- trigonal NiRe₂O₈ in P3̄m1, (0001)-plane biaxial strain: +3%: r2SCAN+rVV10+SOC magnetic moment 0.18 μB/atom
- tetragonal FeNiCu₂ in I4̄m2: DFT-HSE06 magnetic moment 1.02 μB/atom
- rhombohedral CoAuAg₂ in R3m, lattice parameters set to PtAuAg₂ values: DFT-r2SCAN magnetic moment 0.51 μB/atom
- trigonal ordered MnHgSe₀.₅Te₁.₅ in P3m1: MVS (remark: not the ground state) magnetic moment 1.25 μB/atom
- rhombohedral BaCrF₆ in R3̄m, pressure: 12 GPa: WC magnetic moment 0.25 μB/atom
- rhombohedral Ru₂CoCu in R3̄m: HISS (remark: doubtful) magnetic moment 1.31 μB/atom
- TaIrCoAl in R3m, -3% biaxial strain in the (110) plane: DFT-r2SCAN magnetic moment 0.00 μB/atom
- tetragonal V₃Au₂ in I4/mmm, lattice parameters set to Ta₃Au₂ values: DFT-r2SCAN (remark: doubtful) magnetic moment 0.32 μB/atom
- TiAu2 in I4/mmm, +2.4% uniaxial strain along [100], other dimensions held: DFT-r2SCAN magnetic moment 0.18 μB/atom
- cubic NbAlCo₄ in F4̄3m: LDA (VWN) magnetic moment 0.00 μB/atom
- monoclinic CrAgTe₄ in P2/m: DFT-PBEsol (remark: not the ground state) magnetic moment 0.44 μB/atom
- cubic CrIr₃ in Pm3̄m: DFT-HSE06 (remark: doubtful) magnetic moment 0.37 μB/atom
- Fr2MnI2Cl4 in I4/mmm, -0.5% biaxial strain in the (001) plane: HSEsol magnetic moment 0.33 μB/atom
- orthorhombic Mn₂OSe in Fdd2: DFT-PBEsol (remark: doubtful: it relaxed to a cell whose proportions differ from the given one's by over 8%) magnetic moment 0.00 μB/atom
- orthorhombic Ti₃NbN₄ in Pmm2: AM05 magnetic moment 0.01 μB/atom
- tetragonal K₂FeGeTe₄ in I4̄2m: mTASK magnetic moment 0.50 μB/atom
- tetragonal YCo₂Si₂ in I4/mmm, lattice parameters set to YAu₂Si₂ values: PBEsol+SOC magnetic moment 0.25 μB/atom
- tetragonal NiPt₂Co in P4/mmm: HSE12 magnetic moment 1.11 μB/atom
- rhombohedral ordered ReS₀.₅Se₀.₅Te in R3m: DFT-PBEsol magnetic moment 0.21 μB/atom
- tetragonal NdCu₂Ge₂ in I4/mmm: rMS-RPBEl magnetic moment 0.64 μB/atom
- hexagonal Cd₂MnS₃ in P6₃mc, lattice parameters set to Cd₂ZnS₃ values: DFT-PBEsol magnetic moment 0.83 μB/atom
- TbAgTe2 in P-421m: r2SCANh magnetic moment 0.00 μB/atom
- trigonal FeCo₄Pd in P3m1, lattice parameters set to FeCo₄Ni values: LAK magnetic moment 1.71 μB/atom
- trigonal CoNiCu in P3m1: optB88-vdW magnetic moment 0.69 μB/atom